compound  case  theory  remark  result
La-doped rutile TiO2 with 2 La replacing Ti and 1 O vacancy per 8 formula units  film orientation: (110), biaxial strain: -2%, space group: P1, configuration: lowest in energy found  DFT (PBEsol)  not checked against measurements; the rutile cell is probably only metastable; the rutile cell is partly reconstructed; for one orientation of the dopants  frequency of the lowest optical mode at Γ in the 23-atom cell without LO-TO splitting 87 cm^-1; highest Γ-point optical phonon frequency (23-atom cell, without LO-TO splitting) 854 cm^-1
perovskite SrTiO3 with 1 Ga for Ti and 1 F for O in 4 formula units  lowest arrangement found, stress-free, space group Pm  DFT (PBEsol)  not checked against measurements  frequency of the lowest optical mode at Γ in the 20-atom cell without LO-TO splitting 30 cm^-1; highest Γ-point optical phonon frequency (20-atom cell, without LO-TO splitting) 815 cm^-1
rock-salt MgO supercell with 1 of its 16 Mg atoms replaced by Be  monoclinic Cm-phase film, (001) orientation, biaxial strain of -2%  DFT (PBEsol)  not checked against measurements  frequency of the lowest optical mode at Γ in the 32-atom cell without LO-TO splitting 175 cm^-1; highest Γ-point optical phonon frequency (32-atom cell, without LO-TO splitting) 674 cm^-1
defective anatase TiO2 (12 f.u. cell, 4 Ti → Ta, 1 Ti vacancy)  most stable of the configurations tested, unstressed, P1 space group  DFT (PBEsol)  not checked against measurements  frequency of the lowest optical mode at Γ in the 35-atom cell without LO-TO splitting 64 cm^-1; highest Γ-point optical phonon frequency (35-atom cell, without LO-TO splitting) 990 cm^-1